DFT results

Compound; Space group; System; Theory; Remark; Result
In₄PAsSb₂; Amm2, No. 38; S at the As position, substitution level 1/4; SG4; doubtful: it includes the strain energy of another functional's geometry; substitution energy -0.12 eV
MgZnIn; -; (112̄0)-cut slab, thickness of about 9 Å, with substitution of the outermost In by Tl; HSE06 hybrid DFT; -; theoretical band gap 0.00 eV
Zn₆S₃Se₂Te; Cm, No. 8; neutral missing S atom (site 1 of 3), 36 atoms per supercell, pure elements as reference; HSE06 hybrid DFT; -; formation energy E_f 3.85 eV
BaIrNiAs₂(100) slab; I4̄m2, No. 119; 10.0 Å thick; r2SCAN meta-GGA; -; mean density of states in a window of roughly ±0.2 eV centred on EF 0.631 states/eV per atom